DFT results

Calculations on the reaction N-H* + AlH3(NMe3) → N-AlH2(NMe3)* + H2 (first ligand exchange) on AlN(10-10) terminated by Al–NH2 and N–H groups (one per surface Al and N, respectively) (calculated in a cell of 0.93 square nanometers) with RPBE//r2SCAN+rVV10 (remark: not checked against measurements; other bonds change too) yield an E_rxn (non-interacting reactants to non-interacting products) of -0.75 eV, an energy of the adsorbed products relative to the separated reactants, prior to desorption of -0.74 eV and an energy cost of releasing the product molecule from the surface into the gas phase of -0.01 eV.
Calculations on a single Ti adatom at an A step (with a square microfacet) of Ir(111) with transition-state theory on r2SCAN+rVV10 (remark: this method missed its lab check on barriers) yield a k_edge per path for hopping along the step foot (T = 25 °C) of 2.9 s⁻¹, a k_edge per path for hopping along the step foot (T = 100 °C) of 820 s⁻¹, a k_edge per path for hopping along the step foot (T = 250 °C) of 510000 s⁻¹ and a k_edge per path for hopping along the step foot (T = 400 °C) of 1.8e+07 s⁻¹.
With rev-vdW-DF2, we obtain for (CH3)2NNH2(ads) on CH2CHCH2-precovered Ru(0001) with a CH2CHCH2 areal density of 2.9 × 10^14 cm⁻² (1.02 nm² of surface per periodic cell) a net charge of the adsorbed species by Bader analysis of 0.12 e, a ΔΦ_ads of -0.76 eV and a highest unscaled harmonic adsorbate frequency ω_max of 3265 cm⁻¹.
Calculations on a freestanding (100)-oriented antipolar Pbca Hf0.5Zr0.5O2 thin film with a thickness of 6 cation layers (indexed with a = 10.0 Å, b = 5.2 Å, c = 5.1 Å, alternating Hf/Zr layers, coverage of 1 HF per 27 Å² surface cell on each side) with r2SCAN on r2SCAN+rVV10 geometries (remark: not checked against measurements; the bare film is only metastable) yield a ΔE_ads per HF vs. the bare slab (exothermic if negative) of -2.390 eV.
With HSE06 on r2SCAN geometries, we obtain for an In atom (bonded to 6 O; 2.72 Å from the defect) at interstitial H (charge +1; as a hydroxyl; nearest metals Zn at 2.3 Å, Zn at 2.4 Å, In at 2.5 Å, Zn at 2.5 Å and Zn at 2.6 Å) in amorphous In-Zn oxide (In:Zn = 1:2) (remark: such values missed their lab check, which had only other elements; a learned potential made the glass) a nuclear quadrupole interaction constant C_Q(¹¹⁵In) of -96 MHz.
With PBEsol on HSE06 geometries, we obtain for a missing O atom paired with Zr incorporated on the Hf sublattice in ferroelectric orthorhombic hafnium oxide (charge -1, spin 1/2, on the O site with 4 Hf at a mean 2.18 Å, about C1 symmetry, nucleus: Zr with 6 O at 2.10 to 2.42 Å, part of the defect and with the most spin) (remark: the electron may be partly the host's own) a spin density integrated over the atom's Voronoi cell of 0.326 electrons.
With HSE06 ΔSCF on r2SCAN+rVV10 geometries, we obtain for a C atom (in C4H10In; bonded to 2 H, C and In; one of 2 alike) of the adsorbed product of the step O-H* + InEt3 → O-InEt2* + C2H6 on hydroxylated wurtzite ZnO(0001), with 5.6 bridging OH per nm² (coverage 0.92 per nm²) (remark: its lab check passed, but had no case like this; the slab has an unscreened polarization field; the slab's own field lowers the top's lines by roughly 0.2 eV against the substrate's; the product may have lower forms) a C 1s BE (vs. E_vac of the adsorbate-free surface, one-point calibration to experiment) of 287.31 eV.
Calculations on a Ga vacancy near the interface of SiO2 on polar Al0.25Ga0.75N (Al0.25Ga0.75N side of interface 1 (metal face (0001), against SiO2), 5.8 Å deep, coordinated by 4 N) with DFT-HSE06 (remark: one site in one model; not converged with the cell's size; an unsure charge correction; this method missed its lab check) yield a vertical charge transition level above the Al0.25Ga0.75N VBM (charge -2 → -3) of 3.03 eV, an E(q = -3, geometry of q = -2) − E(q = -3, relaxed geometry) of 0.74 eV, a vertical charge transition level above the Al0.25Ga0.75N VBM (charge -3 → -2) of 1.71 eV, an E(q = -2, geometry of q = -3) − E(q = -2, relaxed geometry) of 0.58 eV and a mass-weighted atomic displacement on charge capture or emission, ΔQ (-2/-3) of 2.6 amu^½ Å.